Calculated properties

Formula & Space group & System & lab value & Theory & Remark & Surface energy σ [J/m^2] \\
\hline
lithium molybdenum carbide LiMoC$_{2}$ & R$\bar{3}$m, no. 166 & (11$\bar{2}$0) facet, 6.1 Å thick layer & - & GGA-PBEsol & - & 1.21 \\
NiCu2 & Immm & (100) surface, 5.0 Å film & - & SevenNet-0 (machine-learned potential) & - & 1.78 \\
vacancy-ordered double perovskite Cs$_{2}$PbCl$_{6}$ & Fm$\bar{3}$m, no. 225 & (110) facet, 15.3 Å thick layer & - & MACE-MPA-0+D3(BJ) (machine-learned potential) & - & 0.17 \\
Sr3CrN3 & P63/m & (0001) surface, 7.8 Å film & - & PET-OMat-S (machine-learned potential) & - & 0.47 \\
monoclinic Sr$_{2}$ZnWO$_{6}$ & - & (010) facet, 11.2 Å thick layer & - & r2SCAN meta-GGA & doubtful: it includes the strain energy of another functional's geometry & 1.37 \\
Cd2SSe & P4/nmm & (100) surface, 6.0 Å film & - & GGA-PBEsol & - & 0.74 \\
Nb2MoN3 & Cmcm & (100) surface, 13.1 Å film & - & GGA-PBE & doubtful: it includes the strain energy of another functional's geometry & 2.37 \\
NbGaC2 & P-3m1 & (11-20) surface, 8.8 Å film & - & GGA-PBEsol & - & 1.86 \\
In$_{2}$CO & R3m, no. 160 & (11$\bar{2}$0) facet, 5.5 Å thick layer & - & r²SCAN+D3(BJ)-ATM & doubtful: it includes the strain energy of another functional's geometry & 1.20 \\
potassium chloride KCl & - & (110) facet, 20.3 Å thick layer & KCl (Fm-3m): mean surface energy 0.11 J/m² (298 K) & GGA-PBE & - & 0.25 \\
ordered Ge$_{0.5}$Si$_{0.5}$O$_{2}$ & P2$_{1}$/c, no. 14 & (010) facet, 8.7 Å thick layer & - & GGA-PBE & - & 0.82 \\
tantalum vanadium nitride TaVN$_{2}$ & Imm2, no. 44 & (100) facet, 8.5 Å thick layer & - & GGA-PBEsol & - & 3.45 \\
B27 TiSi & - & (100) facet, 12.9 Å thick layer & - & CHGNet 0.3.0 (machine-learned potential) & - & 1.56 \\
Pd & Fd$\bar{3}$m, no. 227 & (001) facet, 8.4 Å thick layer & Pd (fcc, Fm-3m): mean surface energy 2.1 J/m² & GGA-PBEsol & - & 1.78 \\
cobalt nickel silicide Co$_{2}$NiSi$_{6}$ & Immm, no. 71 & (100) facet, 3.8 Å thick layer & - & PET-OMat-S (machine-learned potential) & - & 1.52 \\
aluminum tantalum oxide AlTaO$_{4}$ & Pbcn, no. 60 & (010) facet, 17.1 Å thick layer & - & GGA-PBE & - & 1.19 \\
alpha-WSi$_{2}$ & - & (001) facet, 15.6 Å thick layer & - & GGA-PBEsol & - & 2.83 \\
titanium molybdenum nitride TiMoN$_{2}$ & P$\bar{3}$m1, no. 164 & (10$\bar{1}$0) facet, 9.9 Å thick layer & - & GGA-PBEsol & doubtful: it includes the strain energy of another functional's geometry & 2.16 \\
B4N2AsP & R3m & (11-20) surface, 7.4 Å film & - & GGA-PBE & - & -0.07 \\
tetragonal SrWO$_{4}$ & - & (001) facet, 11.8 Å thick layer & - & MACE-MPA-0 (machine-learned potential) & - & 0.48 \\
Cs2TiBrICl4 & I4mm & (100) surface, 3.7 Å film & - & r2SCAN meta-GGA & doubtful: it includes the strain energy of another functional's geometry & 0.11 \\
SnGeSiN$_{4}$ & P2$_{1}$/m, no. 11 & (010) facet, 6.3 Å thick layer & - & r2SCAN meta-GGA & - & 1.97 \\
Cd$_{2}$AsCl & R3m, no. 160 & (11$\bar{2}$0) facet, 8.8 Å thick layer & - & GGA-PBEsol & - & 0.15 \\
zinc-blende GaP & F-43m & (110) surface, 7.8 Å film & surface energy 1.9 J/m² (zinc-blende, (110) face) & GGA-PBEsol & doubtful: it includes the strain energy of another functional's geometry & 0.87 \\
manganese cobalt silicide MnCoSi & Pnma, no. 62 & (100) facet, 8.4 Å thick layer & - & DFT-LDA & doubtful: it includes the strain energy of another functional's geometry & 2.83 \\
TaMo & Cmmm & (100) surface, 11.2 Å film & - & PET-OMAD-S (machine-learned potential) & - & 3.36 \\
PtPdGeSi & Pmc2$_{1}$, no. 26 & (010) facet, 6.1 Å thick layer & - & revPBE & doubtful: it includes the strain energy of another functional's geometry & 1.27 \\
Ga$_{2}$Al$_{3}$As$_{2}$Sb$_{3}$ & Cm, no. 8 & (010) facet, 4.3 Å thick layer & - & PW91 & doubtful: it includes the strain energy of another functional's geometry & 0.47 \\
Pd-Au-Cu-Sn compound PdAuCuSn$_{2}$ & P3m1, no. 156 & (11$\bar{2}$0) facet, 6.7 Å thick layer & - & r2SCAN meta-GGA & - & 0.75 \\
Mo & Im-3m & (001) surface, 9.4 Å film & Mo (Im-3m): mean surface energy 1.96 J/m² (solid at melting point) & EAM (force field) & - & 2.47 \\
orthorhombic CuS & Cmcm & (001) surface, 5.5 Å film & - & GGA-PBE & - & 0.59 \\
EuGe2-type CaSi$_{2}$ & - & (11$\bar{2}$0) facet, 7.7 Å thick layer & - & GGA-PBE & - & 0.82 \\